Computed values

r2SCAN+rVV10 gives the etch step PF3(g) → F (on 1 Si) + PF2 (on 1 Si) (PF3 breaking its P-F bond) on bare p(2×2)-reconstructed Si(100) surface (buckled dimers) (1.18 nm² cell) (remark: not checked against measurements) an adsorption energy before reaction (negative if bound) of -0.98 eV, a reaction energy (from the separated reactants to the product) of -1.79 eV and a reaction energy (from the separated reactants to the product, at the best site found) of -1.99 eV.
ωB97M-V//r2SCAN+rVV10 predicts that the reaction O-Ru(C5H5)* + HCOOH → O-Ru(O2CH)* + CpH (co-reactant's ligand exchange; following O-H* + RuCp2 → O-Ru(C5H5)* + CpH; the grafted Ru is bonded to one O and one OH of the surface) on α-cristobalite SiO2(101) with 4.9 single silanols per nm² (1.63 nm² cell) (remark: not checked against measurements) has an adsorption energy before reaction (negative if bound) of -0.93 eV.